Crystal & System & Method & Remark & Isotropic ¹⁷O hyperfine coupling a [MHz] & Axial ¹⁷O hyperfine coupling b (A∥ = a + 2b) [MHz] & Quadrupole coupling eQVzz/h of ¹⁷O [MHz] & Net spin on the atom (in its Voronoi cell) [electrons] \\
\hline
hafnon (HfSiO$_4$) & complex formed by a La atom occupying a Hf lattice site and a H interstitial defect, charge +1, spin 1/2, about C1 symmetry, nucleus: O with 1 Si at 1.60 Å, 1 Hf at 2.12 Å and 1 La at 2.40 Å, 2.41 Å from the atom with the most spin & PBEsol on HSE06 geometries & the defect's images may have set the spin's place & -3.11 & -17.1 & 3.38 & 0.102 \\